Cu(111) (clean surface), MoCl5 adsorbed on a full inhibitor layer of butylphosphonic acid (bound by BuPO3H2 → PC4H10O3* + ½ H2; 5.4 per nm²), 1.48 nm² cell by optB88-vdW//r2SCAN+rVV10 (remark: not checked against measurements; the adsorbed precursor is ionized, so this holds only at about one per cell) => energy of molecular adsorption, with negative values meaning bound -0.97 eV